Computed values

the aqueous cleavage of the Si-O bond of Si(OH)2-O in the ring Si(OH)2O(SiH2O)3 (a cluster model of SiO2) by F⁻ with NH4⁺, 3 further explicit waters, etchant at 1 mol/L, its parts already together, associative path
functional: ωB97M-V/C-PCM//B3LYP-D4
remark: this method missed its lab check; the change with temperature is unreliable
per-bond log10 TST rate (rate in s⁻¹) for 1 M preassociated etchant at T = 80 °C: 2.0

water-induced Ga–N bond scission in aqueous Ga(OH)F(H₂O)-NHGa(OH)₂(H₂O) (a molecular model of GaN), 3 further explicit waters, in pure water, hydrolysis
functional: LC-ωPBE-D3(BJ)/SMD//B3LYP-D4
remark: this method missed its lab check; the change with temperature is unreliable; the metal has fewer neighbors than in many solids, so may react far more easily than its film; the metal may hold too few waters; ωB97M-V's barriers on metals are below measured ones; forms with a further bridge, which can be much lower, were left out
log₁₀(k_TST/s⁻¹) per bond (pure H₂O, 80 °C): 3.0
log₁₀(k_TST/s⁻¹) per bond (pure H₂O, 160 °C): 3.0

the aqueous cleavage of the Ge-Si bond of GeH2(SiH3)-SiH3 (a cluster model of SiGe) by water (helped by NH3), 3 further explicit waters, etchant at 1 mol/L, direct path with no adduct
functional: LC-ωPBE-D3(BJ)/SMD//B3LYP-D4
remark: this method missed its lab check; the change with temperature is unreliable; ωB97M-V's barriers for Ge and SiGe are far above those from measured etch rates
log10(k_Eyring/s⁻¹) per bond at 80 °C with 1 mol/L etchant: -12.2

aqueous-phase H2O + SiH₃-SiH₃ step cleaving the Si-Si bond (cluster representation of silicon), 4 further explicit waters, in pure water, associative path
functional: PBE0-D3(BJ)/SMD//B3LYP-D4
remark: this method missed its lab check; the change with temperature is unreliable
log₁₀(k_TST/s⁻¹) per bond (pure H₂O, 80 °C): -6.6
log₁₀(k_TST/s⁻¹) per bond (pure H₂O, 160 °C): -4.5